First-principles data

Crystal; Symmetry; Theory; Result; expt.
Ta4C3; R3m; the Boltzmann equation for a metal (on r2SCAN's electron-phonon coupling, with PBEsol's spin-orbit correction); "r2SCAN electron mean free path at 300 K, including any spin-orbit correction 8.1 nm; phonon-limited electrical resistivity at 300 K 64.18 μΩ·cm; line resistivity at 8 nm linewidth and 300 K (square cross-section, r2SCAN with any spin-orbit coupling correction) 104.5 μΩ·cm; Drude relaxation time at 300 K (r2SCAN, with any spin-orbit correction) 22.6 fs; ratio of worst-direction to best-direction resistivity in r2SCAN, after any SOC correction 1.43; r2SCAN electron-phonon resistivity at 300 K in the lowest-resistivity direction, including any SOC correction 57.69 μΩ·cm"; TaC0.75 (alloy, γ, Fm-3m): resistivity = 110.8 μΩ cm
Zr4BN; Imma, #74; phonons alone in r2SCAN, at 300 K; "r2SCAN electron mean free path at 300 K, including any spin-orbit correction 9.1 nm; phonon-limited electrical resistivity at 300 K 32.41 μΩ·cm"; -